DFT results

Y2VAsO8 (I-4) / vdW-DF3-opt2 / bulk modulus 152 GPa
La2Ir4RhGe3 (P-4m2), neutral Ir-on-Ge antisite (4-fold site), 30-atom cell / r²SCAN / average nearest-neighbor outward relaxation at the defect site 0.131 Å / max. displacement of host atoms 0.187 Å
Hf2Zr2C2SO (P2/m) / LDA (remark: doubtful: it includes the strain energy of another functional's geometry) / ΔEf -1.72 eV atom⁻¹
(110)-oriented beta-barium hexafluorozirconate surface, 15.8 Å film / HSE03 / calculated Eg 8.23 eV
Ta2Pd3 (I4/mmm) / TM (remark: doubtful: it includes the strain energy of another functional's geometry) / ΔEf -0.30 eV atom⁻¹
Mn3Co7 (P4/mmm), (101) surface, 9.6 Å film / r²SCAN (remark: not the ground state; doubtful) / magnetization M 2.21 μB/atom
(001)-oriented Ti2Pd5 surface (C2/c), 10.6 Å film / r²SCAN-L / E_vac − EF 4.03 eV
germanium diselenide (GeSe2) (P3121) / SevenNet-0 (machine-learned potential) / volume per atom 28.3 Å^3/atom
Ag2Cu7 (R-3), Pd substituting for Cu (next to 6 Ag and 6 Cu), 1 in 28 / HSE / electronic DOS in a window of about ±0.4 eV centered on the Fermi energy 0.235 states/eV per atom
SrLa2 (I4/mmm) / r²SCAN+SOC / ΔEf 0.07 eV atom⁻¹
MoRu3Si2 (P4/mmm) / r²SCAN / electronic DOS in a window of about ±0.2 eV centered on the Fermi energy 0.367 states/eV per atom
NaLi3Mn2Br4Cl4 (Pm) / r²SCAN / magnetization M 0.71 μB/atom
VZn3Pt5 (Imm2) / HISS (remark: doubtful: it relaxed to a cell whose proportions differ from the given one's by over 8%) / volume per atom 14.5 Å^3/atom
Ag9Cu (P4/m) / r²SCAN / electronic DOS in a window of about ±0.2 eV centered on the Fermi energy 0.261 states/eV per atom
Fe5CoPd2Ni2 (P4/mmm) / HSE / electronic DOS in a window of about ±0.4 eV centered on the Fermi energy 0.405 states/eV per atom / spin polarisation in the vicinity of the Fermi level -51.46 % / largest single-site spin moment (m_max) 3.355 μ_B
InAl4P2As3 (I-4m2), point defect Ti_In, 1 in 5 / r²SCAN / energy of substitution -0.18 eV
germanium ditelluride (GeTe2), thin (001)-oriented layer, about 12 Å thick / LDA (remark: doubtful: the gap is so narrow that the bands may be crossed or inverted) / calculated minimum direct energy gap 0.144 eV
(10-10)-oriented Sr3PtGa3Ge2 surface (P-62m), 12.4 Å film / GGA-PBEsol / average nearest-neighbor distance 2.813 Å / film thickness t from the outermost nuclear positions 11.48 Å / closest atom–atom distance 2.673 Å
GaAl5P2As4 (P3m1) / HSE / calculated largest gap near EF 1.984 eV / calculated energy gap between occupied and unoccupied states 1.984 eV
K3AgH4 (Imm2) / GGA-PBEsol / volume per atom 19.1 Å^3/atom
(010)-oriented PdNiTe surface (Pnma), 7.5 Å film / LDA / electronic DOS in a window of about ±0.2 eV centered on the Fermi energy 0.738 states/eV per atom
InGa5PAs5 (P2) / GGA-PBEsol / calculated largest gap near EF 0.391 eV / calculated energy gap between occupied and unoccupied states 0.391 eV
Ti2RhNiSb2 (R3m) / GGA-PBEsol / lowest ω_opt(Γ) (< 0 if imaginary) 98.28 1/cm
B5N4As (Imm2) / BEEF-vdW / electronic DOS in a window of about ±0.4 eV centered on the Fermi energy 0.019 states/eV per atom
Pd2Ge3 (Pnma), (001) surface, 9.5 Å film / r²SCAN / E_surf 1.13 J/m²
Ga2S2Se (I41md), Hg substituting for Ga, 1 in 12 / LDA (remark: doubtful: the moment doesn't fit the electron count, so bands are partly filled on this k-mesh) / net spin magnetisation per cell 0.769 μ_B / largest single-site spin moment (m_max) 0.306 μ_B
Sc4AgIn2Ga (R-3m) / HSE (remark: doubtful: it includes the strain energy of another functional's geometry) / ΔEf -0.48 eV atom⁻¹
ScBiO3 (R-3), neutral point defect V_Bi, 30-atom cell / HSE / calculated energy gap between occupied and unoccupied states 0.000 eV
Nb4Cr2RuPd (Pm) / GGA-PBEsol / mean separation ⟨d⟩ between chromium and its 14 closest neighbors 2.880 Å / mean separation ⟨d⟩ between niobium and its 14 closest neighbors 2.889 Å
Ag3AsO4 (R3c), H substituting for O (1-fold site), 1 in 16 / HSE (remark: doubtful: it includes the strain energy of another functional's geometry) / energy of substitution 2.96 eV
(110)-oriented MoPt5Cu4 surface (P4/mmm), 3.9 Å film / vdW-DF2 / electronic DOS in a window of about ±0.2 eV centered on the Fermi energy 1.066 states/eV per atom
MgCdHg3S5 (R3m) / PBEsol+D3 (remark: doubtful: the gap is so narrow that the bands may be inverted) / orientationally averaged effective hole mass (harmonic average) 0.133 m_0